formula & space group & system & method & remark & result \\
\hline
interstitial-type O defect near the boundary of non-crystalline Al$_{2}$O$_{3}$ on non-crystalline In$_{3}$GaZn$_{2}$O$_{8}$ & - & 2.5 Å into the amorphous In3GaZn2O8 from interface 2, bonded to 1 Ga + 2 In + 1 Zn at charge +1, bonded to 3 In + 1 Zn at charge -2 & HSE06 & one site in one model; the glass itself may hold the carrier; the defect moves or rebonds away from this site; this method missed its lab check; includes rebonding & E − E$_{V}$ of amorphous In$_{3}$GaZn$_{2}$O$_{8}$ for the vertical +1 → 0 transition 2.72 eV; E$_{relax}$ after vertical transition (+1 → 0) 1.88 eV; configuration-coordinate difference ΔQ between the +1 and 0 charge states 6.7 amu^½ Å \\
tetragonal SrTiO$_{3}$ & I4/mcm, no. 140 & Sc atom occupying a Ti lattice site, charge -1, atom: O with 1 Ti at 1.88 Å, 1 Sc at 2.04 Å and 4 Sr at 2.66 to 2.88 Å, 2.0 Å from the defect & r2SCAN & - & net Bader charge on O in the ground state -1.33 e; O Bader charge variation ΔQ with respect to the perfect lattice -0.02 e \\
wet-etch step in which aqueous F⁻ breaks the W-O bond of the WO$_{3}$ cluster model WO$_{2}$(OH)-OWO$_{2}$OH & - & 1 extra explicit water, etchant concentration 1 mol dm⁻³, route on which the metal binds the new group first & LC-ωPBE-D3(BJ)/SMD//B3LYP-D4 & this method missed its lab check; rough, as its top isn't a saddle; the metal has fewer neighbors than in many solids, so may react far more easily than its film; the metal may hold too few waters; with so few waters the barrier may be far off; ωB97M-V's barriers on metals are below measured ones; forms with a further bridge, which can be much lower, were left out & ΔG‡ at 25 °C (maximum rise in G from the reactants or any prior minimum) 38.3 kJ mol⁻¹; log10 of the pseudo-first-order Eyring rate constant per bond in s⁻¹ at 25 °C and 1 mol/L etchant 6.1 \\
C diffusion along the coincidence interface of Rh(111) with two sheets of graphene & - & 13 surface cells on 16 of graphene, rotated 13.9°, with graphene strained by -1.6% and -1.6% & rev-vdW-DF2 & the same calculation in r2SCAN missed its lab check; an idealized interface & activation energy Q for diffusion parallel to [$\bar{1}$01], incl. any defect formation 0.82 eV; activation energy Q for diffusion parallel to [1$\bar{2}$1], incl. any defect formation 0.82 eV; activation energy difference relative to bulk diffusion, along the easiest direction -0.83 eV; lowest grain-boundary diffusion activation energy relative to bulk, including the segregation energy -1.24 eV \\